Calculated properties

| formula | space group | system | functional | remark | result |
|---|---|---|---|---|---|
| Sr2ZnAl3 | Cm, #8 | - | vdW-DF-cx | - | electronic density of states near the Fermi level (within about 0.2 eV) 0.433 states/eV per atom |
| Ti2PSe2 | R-3m | sheet, 3 layers | r²SCAN+rVV10 | - | electronic density of states near the Fermi level (within about 0.2 eV) 0.389 states/eV per atom |
| Ti3Sn2N5(100) slab | C2/m, #12 | 15.0 Å film | r²SCAN | - | electronic density of states near the Fermi level (within about 0.2 eV) 0.185 states/eV per atom |
| HfTa5W6(001) slab | Immm, #71 | 20.5 Å film | r²SCAN | - | electronic density of states near the Fermi level (within about 0.2 eV) 0.904 states/eV per atom |
| Ag3Sn4(001) slab | C2/m, #12 | 11.1 Å film | r²SCAN | - | electronic density of states near the Fermi level (within about 0.2 eV) 0.333 states/eV per atom |
| Sc3RhNi2Sn3 | P-62m, #189 | - | r²SCAN+rVV10 | - | electronic density of states near the Fermi level (within about 0.2 eV) 0.364 states/eV per atom |
| Hf2Nb3TiC6(100) slab | C2/m, #12 | 14.3 Å film | PBEsol | doubtful | electronic density of states near the Fermi level (within about 0.2 eV) 0.369 states/eV per atom |
| YNi2Ga(10-10) slab | R-3m, #166 | 11.8 Å film | r²SCAN | - | electronic density of states near the Fermi level (within about 0.2 eV) 0.597 states/eV per atom |
| Nb3MoRu | Cmcm, #63 | - | HSE06 | - | electronic density of states near the Fermi level (within about 0.2 eV) 0.303 states/eV per atom |
| Au3Sb2 | - | film, in (0001) orientation,, about 8 Å thick, with Pt for the outermost Au | HISS | - | electronic density of states near the Fermi level (within about 0.2 eV) 0.498 states/eV per atom |
| RuCo2Ni2(100) slab | C2/m, #12 | 10.8 Å film | r²SCAN | - | electronic density of states near the Fermi level (within about 0.2 eV) 1.061 states/eV per atom; spin polarization ratio near the Fermi energy -51.44 %; largest on-site spin moment 1.940 μB |
| PdNi5(10-10) slab | P-62m, #189 | 11.3 Å film | PBEsol | - | electronic density of states near the Fermi level (within about 0.2 eV) 1.806 states/eV per atom; spin polarization ratio near the Fermi energy -84.36 %; largest on-site spin moment 0.790 μB |